{"formula": "NiIBr", "sg": "R3m", "case": "ultrathin sheet, 2 monolayers", "xc": "rev-vdW-DF2", "magnetic moment [μB per atom]": 0.66}
{"formula": "ZrVS₄", "sg": "Pc", "xc": "PBEsol", "magnetic moment [μB per atom]": 0.17}
{"formula": "rhombohedral chromium tribromide", "case": "ultrathin sheet, 1 ML", "xc": "LDA (VWN)", "magnetic moment [μB per atom]": 0.75}
{"formula": "MnCo₂Si", "case": "(110)-cut slab, ~8 Å thick, outermost Co replaced by Rh", "xc": "optB86b-vdW", "magnetic moment [μB per atom]": 1.05}
{"formula": "vanadium diselenide", "sg": "P3̄m1", "case": "ultrathin sheet, 4 monolayers", "xc": "LDA (VWN)", "remark": "not the ground state", "magnetic moment [μB per atom]": 0.00}
{"formula": "VMnN", "sg": "I41md", "xc": "LDA", "magnetic moment [μB per atom]": 0.33}
{"formula": "L12 PtNi₃", "sg": "Pm3̄m", "observed": "saturation moment per atom 0.415 μB (Cu3Au type, 0 K, ordered state)", "xc": "PBEsol", "magnetic moment [μB per atom]": 0.59}
{"formula": "TiTaO4", "sg": "Pmn21", "xc": "PBE", "magnetic moment [μB per atom]": 0.07}
{"formula": "tetrataenite (FeNi)", "case": "(110) slab, 7.0-Å-thick slab", "xc": "PBEsol", "magnetic moment [μB per atom]": 1.68}
{"formula": "Cd₃CoSe₄", "sg": "Amm2", "xc": "PBE", "magnetic moment [μB per atom]": 0.38}
{"formula": "hexagonal gadolinia", "sg": "P3̄m1", "xc": "HSE06", "magnetic moment [μB per atom]": 2.80}
{"formula": "inverse Heusler Mn₂CoSi", "case": "(110) slab, 4.0-Å-thick slab", "xc": "LDA", "magnetic moment [μB per atom]": 2.06}
{"formula": "MnNiSeTe", "sg": "P3m1", "xc": "r2SCAN", "remark": "doubtful", "magnetic moment [μB per atom]": 0.75}
{"formula": "Cr₃Te", "sg": "Fm3̄m", "xc": "WC", "remark": "doubtful", "magnetic moment [μB per atom]": 0.01}
{"formula": "B2 GdAg", "sg": "Pm-3m", "xc": "LAK", "magnetic moment [μB per atom]": 3.72}
{"formula": "Ir₂Ni", "sg": "P3̄m1", "case": "(0001) slab, 6.4-Å-thick slab", "xc": "PBE", "magnetic moment [μB per atom]": 0.53}
{"formula": "ilmenite-type cobalt(II) titanate", "case": "(0001) slab, 14.0-Å-thick slab", "xc": "PBE", "magnetic moment [μB per atom]": 0.60}
{"formula": "ScTaRuFe", "sg": "P4mm", "case": "(110) slab, 8.7-Å-thick slab", "xc": "PBEsol", "magnetic moment [μB per atom]": 0.11}
{"formula": "B2 BeCo", "xc": "rev-vdW-DF2", "magnetic moment [μB per atom]": 0.17}
{"formula": "cobalt monosilicide", "case": "(110)-cut slab, ~10 Å thick, outermost Co replaced by Ni", "xc": "LDA", "magnetic moment [μB per atom]": 0.04}
{"formula": "FeCu", "sg": "P4/mmm", "case": "(110) slab, 8.7-Å-thick slab", "xc": "PBE", "magnetic moment [μB per atom]": 1.42}
{"formula": "RhCu", "sg": "P6̄m2", "case": "(112̄0) slab, 5.3-Å-thick slab", "xc": "PBE", "remark": "doubtful", "magnetic moment [μB per atom]": 0.45}
{"formula": "PdNi₂", "sg": "P3̄m1", "xc": "vdW-DF-cx", "magnetic moment [μB per atom]": 0.54}
{"formula": "diiron silicide", "sg": "I4/mmm", "case": "(001) slab, 17.6-Å-thick slab", "xc": "LDA", "magnetic moment [μB per atom]": 0.88}
{"formula": "CoPtNi", "sg": "Imm2", "case": "(010) surface, 3.6 Å film", "xc": "PBEsol", "magnetic moment [μB per atom]": 1.06}
{"formula": "RhCo", "sg": "R-3m", "case": "(11-20) surface, 3.9 Å film", "xc": "PBEsol", "magnetic moment [μB per atom]": 1.25}
{"formula": "FeCoNi", "sg": "Imm2", "case": "(010) slab, 5.3-Å-thick slab", "xc": "PBE", "magnetic moment [μB per atom]": 1.76}
{"formula": "TiNbO4", "sg": "I-4m2", "case": "(100) surface, 5.9 Å film", "xc": "PBEsol", "magnetic moment [μB per atom]": 0.05}
{"formula": "HfZrTi₂VN₅", "sg": "Imm2", "xc": "PBEsol", "magnetic moment [μB per atom]": 0.05}
{"formula": "Co", "sg": "Fm-3m", "observed": "saturation moment per atom 1.7 μB (fcc, bulk phase value)", "xc": "PBEsol", "magnetic moment [μB per atom]": 1.61}
{"formula": "VSnS₄", "sg": "C2/m", "xc": "rVV10", "magnetic moment [μB per atom]": 0.12}
{"formula": "layered perovskite Sr₂VO₄", "xc": "r2SCAN", "magnetic moment [μB per atom]": 0.14}